Calculated properties

Within PET-OMAD-S+D3(BJ) (machine-learned potential), AgCuSc2Se4 (I-4) (4 GPa) is found to have a lowest ω_opt(Γ) (< 0 if imaginary) of -45.91 cm-1.

Within PBEsol, CaPt2B2C (I4/mmm) (on the lattice of SrPt2B2C) is found to have a density of electronic states g(E) within roughly 0.2 eV on either side of the Fermi level of 0.140 states/eV per atom, an unscreened plasma energy averaged over polarisation directions of 3.419 eV, a Drude ħω_p (ab-plane component) of 3.375 eV, a Drude ħω_p (c-axis component) of 3.507 eV, a direction-averaged resistivity scaling figure of merit (ρ_0λ) of 29.08 10⁻¹⁶ Ω m² and an in-plane ρλ product of 30.16 10⁻¹⁶ Ω m².